amorphous Si$_{0.5}$La$_{0.25}$Ti$_{0.25}$O$_{1.875}$; r2SCAN with HSE06's shift (remark: a learned potential made the glass); theoretical Tauc gap 4.35 eV; refractive index at 633 nm 1.840
amorphous SiO$_{x}$N$_{y}$ (N/(N+O) = 0.2); HSE06 (remark: a learned potential made the glass); theoretical gap with tail states 4.84 eV
amorphous SiO$_{x}$N$_{y}$ (N/(N+O) = 0.25); r2SCAN+rVV10 (remark: a learned potential made the glass); density 2.400 g/cm³; Young's modulus 94.4 GPa; mean coordination of the cations 3.98; mean bond length 1.661 Å; formation energy -2.37 eV/atom
amorphous Si$_{0.88}$Al$_{0.07}$B$_{0.05}$O$_{1.94}$; r2SCAN with HSE06's shift (remark: a learned potential made the glass); theoretical Tauc gap 7.71 eV; refractive index at 633 nm 1.464
amorphous Ge$_{36}$S$_{50}$Sb$_{14}$; r2SCAN with HSE06's shift (remark: a learned potential made the glass; this method failed a lab check: Tauc gap, between like materials); theoretical Tauc gap 0.919 eV
amorphous Ge$_{16}$S$_{30}$Sb$_{9}$Se$_{45}$; r2SCAN+rVV10 (remark: a learned potential made the glass); density 3.778 g/cm³; Young's modulus 13.3 GPa; mean coordination 2.42; mean bond length 2.360 Å; formation energy -0.131 eV/atom
amorphous Ta$_{0.82}$Zr$_{0.18}$O$_{2.41}$; r2SCAN+rVV10 (remark: a learned potential made the glass); density 7.281 g/cm³; Young's modulus 98.3 GPa; mean coordination of the cations 5.78; mean bond length 1.990 Å; formation energy -3.12 eV/atom
amorphous Ge$_{28}$S$_{20}$Te$_{52}$; r2SCAN+rVV10 (remark: a learned potential made the glass); density 4.821 g/cm³; Young's modulus 22.1 GPa; mean coordination 2.60; mean bond length 2.541 Å; formation energy -0.0384 eV/atom
amorphous Ta$_{0.44}$Si$_{0.36}$La$_{0.2}$O$_{2.12}$; HSE06 (remark: a learned potential made the glass); theoretical gap with tail states 5.07 eV
amorphous Sr$_{0.5}$Si$_{0.26}$Al$_{0.24}$O$_{1.38}$; a learned potential; density 3.657 g/cm³; number density 65.79 atoms/nm³; mean coordination of the cations 5.402
amorphous B–N–H (35 at.% B, 30 at.% N and 35 at.% H, mass density 1.638 g cm⁻³); r2SCAN with HSE06's shift (remark: a learned potential made the glass; this method failed a lab check: refractive index); refractive index at 633 nm 1.876
amorphous Si$_{0.8}$B$_{0.2}$O$_{x}$N$_{y}$ (N/(N+O) = 0.29); r2SCAN (remark: a learned potential made the glass); static dielectric constant 4.75
amorphous Zn$_{0.57}$Ge$_{0.23}$W$_{0.2}$O$_{1.63}$; r2SCAN+rVV10 (remark: a learned potential made the glass); density 5.767 g/cm³; Young's modulus 73.7 GPa; mean coordination of the cations 4.61; mean bond length 1.916 Å; formation energy -1.84 eV/atom
amorphous Y$_{0.35}$Si$_{0.3}$B$_{0.27}$Al$_{0.08}$O$_{1.65}$; r2SCAN+rVV10 (remark: a learned potential made the glass); density 3.648 g/cm³; Young's modulus 100 GPa; mean coordination of the cations 4.83; mean bond length 1.949 Å; formation energy -3.22 eV/atom
amorphous Si$_{36}$Te$_{64}$; r2SCAN (remark: a learned potential made the glass); static dielectric constant 9.70
amorphous S$_{43}$Sb$_{31}$Se$_{26}$; r2SCAN (remark: a learned potential made the glass); static dielectric constant 19.2
amorphous Hf$_{0.5}$Nb$_{0.37}$Ta$_{0.13}$O$_{2.25}$; r2SCAN with HSE06's shift (remark: a learned potential made the glass); theoretical Tauc gap 4.44 eV; refractive index at 633 nm 2.111
amorphous Si44Mg36Al20 oxide; a learned potential; density 2.601 g/cm³; number density 77.81 atoms/nm³; mean coordination of the cations 4.315
amorphous Si$_{0.69}$Y$_{0.17}$La$_{0.14}$O$_{x}$N$_{y}$ (N/(N+O) = 0.6); r2SCAN (remark: a learned potential made the glass); static dielectric constant 13.4
amorphous Ga$_{25}$Ge$_{10}$Se$_{60}$Te$_{5}$; r2SCAN with HSE06's shift (remark: a learned potential made the glass); refractive index at 1550 nm 2.542
amorphous Fe$_{71}$Nb$_{12}$P$_{17}$; r2SCAN (remark: a learned potential made the glass); density 7.382 g/cm³; mean coordination 12.4; mean bond length 2.619 Å; formation energy -0.114 eV/atom
amorphous B–C–N–H (51 at.% B, 29 at.% C, 15 at.% N and 5 at.% H, mass density 2.817 g cm⁻³); r2SCAN (remark: a learned potential made the glass); static dielectric constant 11.5
amorphous S$_{30}$Sb$_{56}$Si$_{14}$; r2SCAN with HSE06's shift (remark: a learned potential made the glass; this method failed a lab check: Tauc gap, between like materials); theoretical Tauc gap 0.262 eV
amorphous In50Si30W20 oxide; r2SCAN (remark: a learned potential made the glass); static dielectric constant 11.3